Simulation summary

Hf-doped layered hexagonal AlN with charge-compensating cation vacancies (Hf on 6.25%, vacancies on 2.08% of cation sites), layers held flat, clamped to the wurtzite phase's (0001) plane at -2% biaxial strain, one quasi-random Al44Hf3N48 cell by HSE06 on r2SCAN+rVV10 geometries (remark: not checked against measurements) => VBM relative to the wurtzite film's VBM (anion-aligned) -0.03 eV, E<sub>CBM</sub> − E<sub>CBM</sub>(wurtzite film), aligned at the anions -0.04 eV
Gd-substituted GaN in the layered hexagonal phase, kept flat, with Gd at 33.3% cation-site occupancy, clamped to the wurtzite phase's (0001) plane at -2% biaxial strain, one quasi-random Ga32Gd16N48 cell by HSE06 on r2SCAN+rVV10 geometries (remark: not checked against measurements; 4f levels left out) => VBM relative to the wurtzite film's VBM (anion-aligned) 0.53 eV, E<sub>CBM</sub> − E<sub>CBM</sub>(wurtzite film), aligned at the anions -0.32 eV
layered hexagonal (held flat) AlN with Mg on 8.33% of the cation sites and Hf on 8.33% of the cation sites, clamped to the wurtzite phase's (0001) plane at -3% biaxial strain, one quasi-random Al40Mg4Hf4N48 cell by HSE06 on r2SCAN+rVV10 geometries (remark: not checked against measurements) => VBM relative to the wurtzite film's VBM (anion-aligned) 1.28 eV, E<sub>CBM</sub> − E<sub>CBM</sub>(wurtzite film), aligned at the anions 0.56 eV
layered hexagonal phase of GaN containing zinc at 16.7% and silicon at 16.7% of the cation sites, constrained to stay flat, clamped to the wurtzite phase's (0001) plane at -2% biaxial strain, one quasi-random Ga32Zn8Si8N48 cell by HSE06 on r2SCAN+rVV10 geometries (remark: not checked against measurements) => VBM relative to the wurtzite film's VBM (anion-aligned) -0.34 eV, E<sub>CBM</sub> − E<sub>CBM</sub>(wurtzite film), aligned at the anions -0.42 eV